Relaxed structures from a DFT study of a neutral Be atom on Al's site in clean AlAs(110)

They can include metastable forms and reference structures, such as a clean host or a free molecule. Learned potentials proposed many of the starting structures, and made any amorphous part.

A slab (Al53As54BeH12, net moment 1 μB), relaxed in r2SCAN+rVV10 with the first 24 atoms held:
120
Lattice="12.0183 0 0 0 11.331 0 0 0 30" pbc="T T F"
H 0 0.912 6
H 4.006 0.912 6
H 8.012 0.912 6
H 2.003 3.366 6.041
H 6.009 3.366 6.041
H 10.015 3.366 6.041
H 0 6.578 6
H 4.006 6.578 6
H 8.012 6.578 6
H 2.003 9.031 6.041
H 6.009 9.031 6.041
H 10.015 9.031 6.041
Al 0 0 7.29
Al 4.006 0 7.29
Al 8.012 0 7.29
As 2.003 4.249 7.29
As 6.009 4.249 7.29
As 10.015 4.249 7.29
Al 0 5.665 7.29
Al 4.006 5.665 7.29
Al 8.012 5.665 7.29
As 2.003 9.915 7.29
As 6.009 9.915 7.29
As 10.015 9.915 7.29
As 0 1.34 9.324
As 4.006 1.339 9.325
As 8.012 1.34 9.325
Al 2.003 2.754 9.257
Al 6.009 2.752 9.255
Al 10.015 2.753 9.258
As 0 7.005 9.325
As 4.006 7.006 9.325
As 8.013 7.007 9.323
Al 2.003 8.419 9.257
Al 6.009 8.419 9.258
Al 10.016 8.419 9.257
As 2.004 4.169 11.273
As 6.009 4.169 11.268
As 10.015 4.168 11.275
Al 0 5.583 11.31
Al 4.006 5.585 11.31
Al 8.013 5.583 11.307
As 2.002 9.833 11.274
As 6.009 9.834 11.275
As 10.016 9.834 11.273
Al 0 11.25 11.31
Al 4.006 11.248 11.31
Al 8.013 11.249 11.31
As 0.001 1.34 13.303
As 4.006 1.338 13.303
As 8.012 1.339 13.304
Al 2.004 2.756 13.286
Al 6.009 2.754 13.277
Al 10.015 2.755 13.289
As 0 7.002 13.304
As 4.006 7.004 13.305
As 8.013 7.005 13.299
Al 2.002 8.419 13.287
Al 6.009 8.42 13.288
Al 10.017 8.42 13.284
As 2.004 4.169 15.296
As 6.009 4.172 15.281
As 10.016 4.166 15.302
Al 0 5.585 15.303
Al 4.004 5.589 15.304
Al 8.014 5.586 15.294
As 2.002 9.833 15.297
As 6.009 9.833 15.299
As 10.017 9.835 15.292
Al 4.005 11.249 15.299
Al 8.013 11.248 15.299
Al 0.002 11.251 15.298
As 0.005 1.341 17.294
As 4.004 1.337 17.295
As 8.01 1.336 17.298
Al 2.004 2.762 17.312
Al 6.007 2.752 17.281
Al 10.016 2.753 17.317
As 0 7.01 17.297
As 4.004 7.008 17.302
As 8.014 7.018 17.283
Al 2.004 8.428 17.315
Al 6.003 8.427 17.317
Al 10.02 8.432 17.309
As 2.003 4.153 19.328
As 6.005 4.181 19.271
As 10.02 4.157 19.334
Al 0.008 5.591 19.29
Al 3.989 5.602 19.309
Al 8.022 5.587 19.261
As 2.007 9.811 19.345
As 10.021 9.841 19.324
Al 4.003 11.249 19.29
Al 0.014 11.263 19.294
Al 8.001 11.25 19.294
As 6.002 9.809 19.35
As 0.017 1.377 21.302
As 3.99 1.363 21.302
As 8.007 1.369 21.31
Al 5.991 2.772 21.293
As 0 7.02 21.304
As 8.024 7.057 21.251
Al 2.011 2.835 21.437
Al 10.021 2.781 21.403
As 4.002 6.94 21.367
Al 2.026 8.415 21.416
Al 5.966 8.412 21.42
Al 10.039 8.468 21.389
Al 8.143 5.242 22.824
Be 3.798 5.266 22.804
Al 0.009 10.849 22.847
Al 4.004 10.833 22.85
Al 8.003 10.827 22.844
Al 0.056 5.169 22.871
As 5.876 4.423 23.125
As 2.09 4.096 23.517
As 2.003 9.677 23.534
As 6.005 9.671 23.538
As 10.019 9.687 23.523
As 10.046 3.999 23.555

A slab (Al53As54BeH12, net moment 1 μB), relaxed in r2SCAN+rVV10 with the first 24 atoms held:
120
Lattice="12.0183 0 0 0 11.331 0 0 0 30" pbc="T T F"
H 0 0.912 6
H 4.006 0.912 6
H 8.012 0.912 6
H 2.003 3.366 6.041
H 6.009 3.366 6.041
H 10.015 3.366 6.041
H 0 6.578 6
H 4.006 6.578 6
H 8.012 6.578 6
H 2.003 9.031 6.041
H 6.009 9.031 6.041
H 10.015 9.031 6.041
Al 0 0 7.29
Al 4.006 0 7.29
Al 8.012 0 7.29
As 2.003 4.249 7.29
As 6.009 4.249 7.29
As 10.015 4.249 7.29
Al 0 5.665 7.29
Al 4.006 5.665 7.29
Al 8.012 5.665 7.29
As 2.003 9.915 7.29
As 6.009 9.915 7.29
As 10.015 9.915 7.29
As 0 1.341 9.324
As 4.006 1.341 9.324
As 8.012 1.34 9.324
Al 2.003 2.754 9.259
Al 6.009 2.754 9.257
Al 10.015 2.754 9.257
As 0 7.006 9.324
As 4.006 7.006 9.324
As 8.012 7.006 9.325
Al 2.003 8.419 9.257
Al 6.009 8.419 9.257
Al 10.015 8.419 9.257
As 2.003 4.167 11.278
As 6.009 4.168 11.274
As 10.015 4.168 11.274
Al 0 5.583 11.308
Al 4.006 5.583 11.308
Al 8.012 5.584 11.309
As 2.003 9.835 11.272
As 6.009 9.834 11.273
As 10.016 9.834 11.273
Al 8.012 11.249 11.308
Al 0 11.25 11.309
Al 4.006 11.25 11.309
As 0 1.339 13.303
As 4.006 1.339 13.303
As 8.012 1.338 13.302
Al 2.003 2.754 13.294
Al 6.009 2.754 13.287
Al 10.015 2.754 13.287
As 0.001 7.005 13.299
As 4.005 7.005 13.299
As 8.012 7.005 13.302
Al 2.003 8.422 13.284
Al 6.009 8.421 13.285
Al 10.016 8.421 13.285
As 2.003 4.167 15.308
As 6.008 4.171 15.295
As 10.016 4.171 15.295
Al 0.002 5.585 15.294
Al 4.004 5.585 15.294
Al 8.012 5.585 15.298
As 2.003 9.834 15.295
As 6.007 9.833 15.296
As 10.017 9.833 15.296
Al 8.012 11.249 15.298
Al 0.001 11.252 15.301
Al 4.005 11.252 15.301
As 0.003 1.342 17.295
As 4.004 1.342 17.295
As 8.012 1.353 17.284
Al 2.003 2.766 17.337
Al 6.003 2.761 17.308
Al 10.021 2.761 17.309
As 0.004 7.003 17.29
As 4.002 7.003 17.29
As 8.012 7.01 17.293
Al 2.003 8.424 17.308
Al 6.006 8.424 17.31
Al 10.018 8.424 17.31
As 6.008 4.16 19.33
As 10.017 4.16 19.33
Al 0.024 5.558 19.265
Al 3.982 5.558 19.265
Al 8.012 5.587 19.281
As 2.003 9.826 19.32
As 6.011 9.84 19.315
As 10.014 9.84 19.315
Al 0.003 11.274 19.303
Al 4.003 11.274 19.303
Al 8.012 11.268 19.273
As 2.003 4.11 19.404
Be 2.003 2.647 21.225
As 4.021 7.063 21.238
As 12.003 7.063 21.238
As 0.102 1.417 21.274
As 3.905 1.417 21.274
As 8.012 1.375 21.287
As 8.012 7.028 21.295
Al 5.965 2.748 21.375
Al 10.06 2.748 21.375
Al 2.003 8.47 21.398
Al 6.026 8.483 21.386
Al 9.999 8.483 21.386
Al 4.153 5.238 22.786
Al 8.012 5.176 22.847
Al 11.872 5.238 22.786
Al 0.017 10.882 22.794
Al 3.989 10.882 22.794
Al 8.012 10.853 22.836
As 2.003 4.133 22.937
As 6.03 3.982 23.541
As 9.994 3.982 23.541
As 2.003 9.697 23.516
As 5.992 9.716 23.509
As 10.032 9.716 23.509

A slab (Al53As54BeH12, net moment 0.9 μB), relaxed in r2SCAN+rVV10 with the first 24 atoms held:
120
Lattice="12.0183 0 0 0 11.331 0 0 0 30" pbc="T T F"
H 0 0.912 6
H 4.006 0.912 6
H 8.012 0.912 6
H 2.003 3.366 6.041
H 6.009 3.366 6.041
H 10.015 3.366 6.041
H 0 6.578 6
H 4.006 6.578 6
H 8.012 6.578 6
H 2.003 9.031 6.041
H 6.009 9.031 6.041
H 10.015 9.031 6.041
Al 0 0 7.29
Al 4.006 0 7.29
Al 8.012 0 7.29
As 2.003 4.249 7.29
As 6.009 4.249 7.29
As 10.015 4.249 7.29
Al 0 5.665 7.29
Al 4.006 5.665 7.29
Al 8.012 5.665 7.29
As 2.003 9.915 7.29
As 6.009 9.915 7.29
As 10.015 9.915 7.29
As 0.001 1.342 9.323
As 4.006 1.342 9.323
As 8.011 1.342 9.323
Al 2.003 2.756 9.259
Al 6.009 2.756 9.258
Al 10.015 2.755 9.258
As 0 7.006 9.323
As 4.006 7.004 9.327
As 8.013 7.006 9.323
Al 2.004 8.419 9.258
Al 6.008 8.419 9.258
Al 10.015 8.42 9.257
As 2.003 4.171 11.273
As 6.009 4.172 11.273
As 10.015 4.168 11.274
Al -0.001 5.587 11.311
Al 4.006 5.588 11.321
Al 8.013 5.587 11.311
As 2.004 9.836 11.272
As 6.008 9.836 11.272
As 10.015 9.839 11.269
Al 0.001 11.252 11.31
Al 4.006 11.253 11.309
Al 8.011 11.252 11.31
As 0.004 1.341 13.302
As 4.006 1.343 13.298
As 8.008 1.34 13.302
Al 2.005 2.763 13.292
Al 6.008 2.763 13.291
Al 10.015 2.755 13.291
As -0.001 7.015 13.298
As 4.006 7.008 13.315
As 8.013 7.014 13.298
Al 2.007 8.427 13.291
Al 6.006 8.427 13.291
Al 10.015 8.432 13.287
As 2.008 4.185 15.29
As 6.004 4.183 15.288
As 10.015 4.181 15.289
Al 0.004 5.597 15.298
Al 4.007 5.617 15.346
Al 8.007 5.596 15.298
As 2.011 9.831 15.304
As 6.002 9.831 15.304
As 10.015 9.852 15.293
Al 0.011 11.26 15.308
Al 4.006 11.259 15.301
Al 8.001 11.26 15.308
As 0.013 1.378 17.282
As 4.007 1.37 17.276
As 7.999 1.378 17.282
Al 2.017 2.815 17.34
Al 5.995 2.817 17.34
Al 10.015 2.78 17.311
As 0.004 7.027 17.282
As 8.009 7.027 17.282
Al 2.045 8.4 17.321
Al 5.968 8.4 17.321
Al 10.015 8.438 17.305
As 4.006 6.935 17.398
As 10.015 4.193 19.313
As 2.119 4.279 19.294
As 5.893 4.279 19.295
Al 0.041 5.592 19.268
Be 4.006 5.61 19.277
Al 7.971 5.592 19.269
As 2.004 9.847 19.306
As 6.009 9.847 19.306
As 10.015 9.856 19.307
Al 0.006 11.285 19.267
Al 4.006 11.283 19.266
Al 8.007 11.285 19.266
As 4.006 7.014 21.095
As 0.015 1.408 21.261
As 4.006 1.404 21.262
As 7.998 1.408 21.261
Al 2.015 2.86 21.326
Al 5.998 2.86 21.327
As 0.002 7.066 21.258
As 8.01 7.066 21.258
Al 10.016 2.814 21.379
Al 2.039 8.451 21.371
Al 5.973 8.451 21.371
Al 10.016 8.483 21.379
Al 4.006 5.264 22.747
Al 8.022 5.222 22.816
Al 12.009 5.221 22.816
Al 0.018 10.881 22.81
Al 4.006 10.882 22.816
Al 7.995 10.881 22.81
As 2.017 4.09 23.462
As 5.996 4.09 23.463
As 10.016 4.051 23.508
As 2.012 9.708 23.492
As 6.001 9.709 23.492
As 10.015 9.744 23.49

A slab (Al53As54BeH12, net moment 0.6 μB), relaxed in r2SCAN+rVV10 with the first 24 atoms held:
120
Lattice="12.0183 0 0 0 11.331 0 0 0 30" pbc="T T F"
H 0 0.912 6
H 4.006 0.912 6
H 8.012 0.912 6
H 2.003 3.366 6.041
H 6.009 3.366 6.041
H 10.015 3.366 6.041
H 0 6.578 6
H 4.006 6.578 6
H 8.012 6.578 6
H 2.003 9.031 6.041
H 6.009 9.031 6.041
H 10.015 9.031 6.041
Al 0 0 7.29
Al 4.006 0 7.29
Al 8.012 0 7.29
As 2.003 4.249 7.29
As 6.009 4.249 7.29
As 10.015 4.249 7.29
Al 0 5.665 7.29
Al 4.006 5.665 7.29
Al 8.012 5.665 7.29
As 2.003 9.915 7.29
As 6.009 9.915 7.29
As 10.015 9.915 7.29
As 0 1.342 9.323
As 4.006 1.342 9.323
As 8.012 1.339 9.324
Al 2.003 2.758 9.266
Al 6.009 2.756 9.259
Al 10.015 2.756 9.259
As 0.001 7.006 9.323
As 4.005 7.006 9.323
As 8.012 7.009 9.322
Al 2.003 8.421 9.258
Al 6.008 8.421 9.258
Al 10.017 8.421 9.258
As 2.003 4.168 11.287
As 6.009 4.175 11.27
As 10.015 4.175 11.27
Al 0.004 5.588 11.313
Al 4.002 5.588 11.313
Al 8.012 5.592 11.311
As 2.003 9.837 11.27
As 6.005 9.835 11.273
As 10.019 9.835 11.273
Al 8.012 11.249 11.312
Al 0.002 11.257 11.314
Al 4.004 11.257 11.314
As 0.006 1.349 13.298
As 4 1.349 13.298
As 8.012 1.348 13.295
Al 2.003 2.785 13.337
Al 6.004 2.762 13.287
Al 10.02 2.762 13.287
As 0.007 7 13.309
As 3.999 7 13.309
As 8.012 7.02 13.301
Al 2.003 8.429 13.289
Al 5.998 8.429 13.295
Al 10.027 8.429 13.295
As 6.004 4.182 15.288
As 10.02 4.182 15.288
Al 0.043 5.558 15.303
Al 3.964 5.558 15.303
Al 8.012 5.591 15.292
As 2.003 9.859 15.283
As 5.995 9.864 15.289
As 10.03 9.864 15.289
Al 0.013 11.307 15.333
Al 3.993 11.307 15.333
Al 8.012 11.264 15.298
As 2.003 4.095 15.404
As 8.012 1.377 17.272
As 0.122 1.457 17.268
As 3.885 1.457 17.268
Be 2.003 2.783 17.305
Al 5.964 2.755 17.298
Al 10.061 2.755 17.298
As 0.003 7.023 17.27
As 4.003 7.023 17.27
As 8.012 7.033 17.27
Al 2.003 8.448 17.296
Al 6.002 8.447 17.296
Al 10.023 8.447 17.296
As 2.003 4.099 19.176
Al 0.043 5.577 19.248
Al 3.963 5.577 19.248
Al 0.012 11.326 19.22
Al 3.994 11.326 19.22
As 6.004 4.185 19.299
As 10.02 4.185 19.299
Al 8.012 5.61 19.258
As 2.003 9.866 19.299
As 5.995 9.869 19.293
As 10.029 9.869 19.293
Al 8.012 11.285 19.256
As 0.007 7.053 21.241
As 3.999 7.053 21.241
As 0.005 1.403 21.253
As 4.001 1.403 21.253
As 8.012 1.396 21.266
Al 2.003 2.85 21.313
As 8.012 7.07 21.251
Al 6.007 2.822 21.375
Al 10.018 2.822 21.375
Al 2.003 8.486 21.368
Al 5.998 8.485 21.36
Al 10.027 8.485 21.36
Al 0.003 5.22 22.814
Al 4.003 5.22 22.814
Al 8.012 5.225 22.817
Al 0.002 10.888 22.808
Al 4.004 10.888 22.808
Al 8.012 10.873 22.815
As 2.003 4.047 23.472
As 6.01 4.065 23.5
As 10.015 4.066 23.5
As 2.003 9.726 23.492
As 6.003 9.717 23.489
As 10.021 9.717 23.489

A slab (Al53As54BeH12, net moment 0.5 μB), relaxed in r2SCAN+rVV10 with the first 24 atoms held:
120
Lattice="12.0183 0 0 0 11.331 0 0 0 30" pbc="T T F"
H 0 0.912 6
H 4.006 0.912 6
H 8.012 0.912 6
H 2.003 3.366 6.041
H 6.009 3.366 6.041
H 10.015 3.366 6.041
H 0 6.578 6
H 4.006 6.578 6
H 8.012 6.578 6
H 2.003 9.031 6.041
H 6.009 9.031 6.041
H 10.015 9.031 6.041
Al 0 0 7.29
Al 4.006 0 7.29
Al 8.012 0 7.29
As 2.003 4.249 7.29
As 6.009 4.249 7.29
As 10.015 4.249 7.29
Al 0 5.665 7.29
Al 4.006 5.665 7.29
Al 8.012 5.665 7.29
As 2.003 9.915 7.29
As 6.009 9.915 7.29
As 10.015 9.915 7.29
As 0.006 1.345 9.317
As 4 1.345 9.317
As 8.012 1.344 9.319
Al 2.003 2.783 9.294
Al 6.003 2.754 9.257
Al 10.022 2.754 9.257
As 0.007 6.996 9.33
As 3.999 6.996 9.33
As 8.012 7.016 9.322
Al 2.003 8.421 9.257
Al 5.998 8.423 9.262
Al 10.027 8.423 9.262
As 6.004 4.176 11.265
As 10.021 4.176 11.265
Al 0.044 5.551 11.31
Al 3.963 5.551 11.31
Al 8.013 5.585 11.3
As 2.003 9.851 11.26
As 5.994 9.857 11.266
As 10.031 9.857 11.266
Al 0.016 11.301 11.338
Al 3.992 11.301 11.338
Al 8.013 11.256 11.305
As 2.003 4.084 11.375
As 0.122 1.445 13.277
As 3.885 1.445 13.277
As 8.013 1.364 13.281
Al 5.965 2.743 13.269
Al 10.062 2.744 13.269
Be 2.005 2.775 13.276
As 0.004 7.01 13.281
As 4.003 7.01 13.282
As 8.013 7.023 13.281
Al 2.004 8.436 13.268
Al 6.002 8.434 13.268
Al 10.025 8.434 13.268
As 2.004 4.101 15.145
Al 0.015 11.316 15.23
Al 3.994 11.315 15.23
As 6.005 4.189 15.264
As 10.021 4.189 15.264
Al 0.045 5.565 15.263
Al 3.963 5.565 15.264
Al 8.013 5.599 15.272
As 2.004 9.866 15.266
As 5.996 9.871 15.261
As 10.031 9.871 15.261
Al 8.014 11.271 15.267
Al 2.005 2.814 17.229
As 0.009 7.024 17.245
As 4 7.024 17.245
As 0.007 1.374 17.254
As 4.002 1.374 17.254
As 8.014 1.37 17.26
Al 6.007 2.787 17.279
Al 10.021 2.788 17.279
As 8.014 7.044 17.253
Al 2.005 8.454 17.276
Al 5.999 8.454 17.269
Al 10.029 8.454 17.269
Al 0.006 5.623 19.246
Al 4.004 5.623 19.246
Al 8.014 5.627 19.248
Al 0.004 11.289 19.244
Al 4.006 11.289 19.244
Al 8.014 11.281 19.247
As 2.005 4.187 19.277
As 6.011 4.193 19.296
As 10.017 4.193 19.296
As 2.005 9.854 19.296
As 6.007 9.851 19.292
As 10.021 9.851 19.292
As 0.001 1.397 21.254
As 4.009 1.397 21.254
As 8.014 1.394 21.256
As 0.003 7.062 21.258
As 4.007 7.061 21.258
As 8.014 7.063 21.26
Al 2.006 2.821 21.354
Al 6.013 2.821 21.367
Al 10.017 2.821 21.368
Al 2.005 8.487 21.372
Al 6.01 8.486 21.37
Al 10.019 8.486 21.37
Al 0.001 5.213 22.815
Al 4.008 5.213 22.815
Al 8.014 5.214 22.818
Al 0.002 10.884 22.816
Al 4.008 10.884 22.816
Al 8.014 10.881 22.818
As 2.005 4.048 23.488
As 6.011 4.051 23.499
As 10.017 4.051 23.499
As 2.005 9.723 23.499
As 6.01 9.72 23.499
As 10.019 9.72 23.498
